Simulation summary

Task: estimate the PBE+D3(BJ) result for BiSbSeTe2 (space group R3m).
Answer: bulk modulus K 39 GPa

Q: What does PBEsol give for the HgZnSSe(11-20) surface (space group P3m1) (4.1 Å thick layer)?
A: The EA is 3.9 eV.

Q: What does PET-MAD-S 1.6 (machine-learned potential) give for lithium magnesium tin germanide (Li2MgSnGe2) (space group R3m)?
A: The atomic volume is 21 A^3/atom.

Task: estimate the HSE06 result for In-site Cd (Cd_In) in a sheet of indium gallium oxide (InGaO2) (Cd doping level: 11.1%).
Answer: calculated HOMO-LUMO energy gap ΔE_HL 0.000 eV

In the lab, SiO2 (amorphous) shows an ionisation energy of 9.4 eV.
Task: estimate the PBEsol result for the (0001) surface of alpha-quartz SiO2 (space group P3221) (9.1 Å film).
Answer: VBM depth below vacuum 8.4 eV

Task: estimate the PBEsol result for Pt2CoNi5 (space group Immm).
Answer: density of states within about 0.4 eV of the Fermi energy 1.392 states/eV per atom, degree of spin polarisation around E_F -59.91 %, highest spin moment of any atom 1.914 Bohr magnetons and alloy formation enthalpy from the Cmmm parent compounds PtNi3 and PtCo3 5.215 meV per atom

Task: estimate the LDA result for La3YAl8 (space group P-4m2) (remark: doubtful: it includes the strain energy of another functional's geometry).
Answer: alloy formation enthalpy from the Fd-3m parent compounds YAl2 and LaAl2 12.10 meV per atom

Q: What does r2SCAN give for a neutral Sb vacancy in CuPt-ordered Ga2AsSb (space group R3m) (28-atom cell) (remark: doubtful)?
A: The density of states within about 0.4 eV of the Fermi energy is 0.128 states/eV per atom.

Q: What does PBE give for Cd2Zn4S3Te3 (space group Cm)?
A: The atomic volume is 27 A^3/atom.

Task: estimate the LDA result for a neutral Pb-on-Ba antisite in Ba2PbTiO6 (space group Fm-3m) (30-atom cell).
Answer: calculated largest gap near E_F 1.256 eV and calculated HOMO-LUMO energy gap ΔE_HL 1.256 eV

Q: What does PW91 give for intermetallic IrAl5Cu (space group P-6m2)?
A: The density of states within about 0.4 eV of the Fermi energy is 0.403 states/eV per atom.

Q: What does PBEsol give for the (100) facet of calcium zinc nitride (Ca2ZnN2) (space group I4/mmm) (8.9 Å thick layer)?
A: The surface energy σ is 1.4 J m-2.

Task: estimate the PBEsol result for Li4Mg4As3P (space group P-43m) (remark: doubtful).
Answer: ⟨ε_∞⟩ 7.678 and mean long-wavelength refractive index 2.771

Q: What does HSE06@PBE give for a 2D sheet of Bi3SbTe6 (space group Pm) (1L)?
A: The calculated direct gap E_g,dir is 1.563 eV.

Task: estimate the PET-MAD-S 1.6 (machine-learned potential) result for TiSiC2 (space group R3m).
Answer: bulk modulus K 181 GPa

Q: What does PBE give for a film, in (001) orientation, of mercury (thickness ≈ 8 Å, Li substituted for the outermost Hg)?
A: The density of states within about 0.2 eV of the Fermi energy is 0.512 states/eV per atom.

Q: What does r2SCAN give for SnGeSi4 (space group P-1)?
A: The formation energy from the elements is 0.1 eV atom⁻¹.

Task: estimate the PET-OMat-S (machine-learned potential) result for the intermetallic LiZrTa(10-10) surface (space group P6_3/mmc) (12.4 Å thick layer).
Answer: surface energy σ 1.4 J m-2

In the lab, Rh (Fm-3m) shows a work function of 4.98 eV (thermionic emission).
Task: estimate the PBEsol result for the hcp rhodium(0001) surface (space group P6_3/mmc) (6.5 Å thick layer).
Answer: electron work function 5.4 eV

Q: What does PBEsol give for a neutral Ga vacancy (V_Ga) in wurtzite gallium nitride (36 atoms per supercell) (remark: doubtful: the moment doesn't fit the electron count, so bands are partly filled on this k-mesh)?
A: The total magnetic moment per cell is 1.403 Bohr magnetons and the highest spin moment of any atom is 0.459 Bohr magnetons.

Task: estimate the PW91 result for the (101) facet of hafnium tantalum oxide (HfTaO4) (space group P4/mmm) (11.5 Å thick layer).
Answer: density of states within about 0.2 eV of the Fermi energy 0.543 states/eV per atom

Task: estimate the LDA result for CuAu-ordered InGaSb2 (space group P-4m2).
Answer: atomic volume 31 A^3/atom

Task: estimate the PBEsol result for the B2NP(11-20) surface (space group P3m1) (8.6 Å thick layer).
Answer: mean NN distance 1.627 Å, slab thickness d between the centres of the outermost atoms 8.037 Å and closest atom–atom distance 1.448 Å

Task: estimate the PBE result for the intermetallic Au5Ag(100) surface (space group C2/m) (14.3 Å thick layer).
Answer: electron work function 5.1 eV